{"formula": "the aqueous cleavage of the Ga-N bond of Ga(OH)2(H2O)-NH2 (a cluster model of GaN) by HF", "case": "3 further explicit waters, etchant at 1 mol/L, a path on which the metal first binds the new group", "xc": "r2SCAN-D4/SMD//B3LYP-D4", "remark": "this method missed its lab check; includes the metal's uptake of water; the metal may hold too few waters", "G_rel of the reactant complex (RC) at 25 °C, with the infinitely separated reactants set to zero [kJ/mol]": 4.9, "Gibbs free energy of the first transition state (Ga-F bond formation and 3 H transfers) relative to the separated reactants at 25 °C [kJ/mol]": 10.4, "Gibbs free energy change from the separated reactants to the bond-intact intermediate bearing a new non-water ligand on the metal center at 25 °C [kJ/mol]": -12.5, "G(TS2) − G(separated reactants) for the Ga–N bond-breaking step at 25 °C [kJ/mol]": 25.7, "Gibbs free energy of the product complex relative to the separated reactants at 25 °C [kJ/mol]": -18.4}